Task: estimate the r2SCAN result for cubic CoGe (at a pressure of 5 GPa).
Answer: min. optical phonon freq. at Γ (imag. as negative) 151.6 cm-1

Q: What does LDA give for zinc-blende SiC?
A: The E_f is -0.26 eV per atom.
Experiment gives it a formation enthalpy of -62.7 kJ/mol, or -0.325 eV/atom (3C, 298 K).